DFT results

| compound | symmetry | case | functional | remark | result |
|---|---|---|---|---|---|
| Ga3Au6Sr2 | R-3c | Al_Ga defect, 1 in 12 | r2SCAN meta-GGA | - | DOS near E_F (about ±0.4 eV) 0.319 states/eV per atom |
| AgPt3Mo4 | Cmm2 | - | DFT-LDA | - | DOS near E_F (about ±0.4 eV) 0.696 states/eV per atom |
| PtRh3 | I4/mmm | O_i⁰ defect, 32-atom cell | r2SCAN meta-GGA | - | DOS near E_F (about ±0.4 eV) 1.372 states/eV per atom |
| AlFe8Ti3 | P3m1 | Al_Fe⁰ defect (site 2 of 4), 36-atom cell | rMS-RPBEl | doubtful | DOS near E_F (about ±0.4 eV) 0.737 states/eV per atom; spin polarization near the Fermi level -8.95 %; total spin magnetic moment of the cell 36.09 μB; highest spin moment of any atom 2.167 μB |
| Zn3CuSr | C2/c | K_Sr defect, 1 in 6 | r2SCAN meta-GGA | - | DOS near E_F (about ±0.4 eV) 0.462 states/eV per atom |
| Rh2PtIn | P4/mmm | neutral Pt vacancy, 32-atom cell | HSEsol | - | DOS near E_F (about ±0.4 eV) 0.560 states/eV per atom |
| Au7Rh | Fm-3m | Ag_Au defect (next to 12 Au), 1 in 28 | HSEsol | - | DOS near E_F (about ±0.4 eV) 0.398 states/eV per atom |
| Al5CoSc3 | Amm2 | Ni_Co defect, 1 in 4 | DFT-LDA | - | DOS near E_F (about ±0.4 eV) 0.516 states/eV per atom |